| Crystal | Symmetry | Method | Colour CIELAB (L*) | Colour CIELAB (a*) | Colour CIELAB (b*) | Colour CIELAB (C*) |
|---|---|---|---|---|---|---|
| NiLa<sub>2</sub>Ge | P2<sub>1</sub>/m, monoclinic | r2SCAN | 75 | -1 | 0.00 | 1 |
| Pt7Ag4 | C2/m | r2SCAN | 87 | 1 | 6 | 6 |
| Ta<sub>4</sub>LaN<sub>6</sub> | Cmcm, orthorhombic | r2SCAN | 78 | 0.00 | 19 | 19 |
| In<sub>9</sub>Y<sub>2</sub>La | P4/mmm, tetragonal | r2SCAN | 88 | -1 | 2 | 2 |
| AgNiY<sub>2</sub> | P4/mmm, tetragonal | r2SCAN | 72 | -2 | 6 | 6 |
| NiCa<sub>3</sub>Ba | Pmn2<sub>1</sub>, orthorhombic | r2SCAN+rVV10 | 82 | 0.00 | 3 | 3 |
| Fe<sub>5</sub>Si | Cmmm, orthorhombic | r2SCAN | 78 | 2 | 5 | 5 |
| CuCa<sub>2</sub>As<sub>2</sub> | C2/m, monoclinic | r2SCAN | 70 | -1 | -2 | 2 |